Simulation summary

[LDA] VMoIr6 [P-6m2, hexagonal], Cu atom occupying an Ir lattice site (Cu_Ir) (site 2 of 2), doped with 5.56% copper: density of states within about 0.4 eV of the Fermi level = 0.594 states/eV per atom
[WC] Cu2ZnTiS4 [Pmn2_1, orthorhombic] (remark: doubtful: it includes the strain energy of another functional's geometry): formation energy = -0.8 eV/atom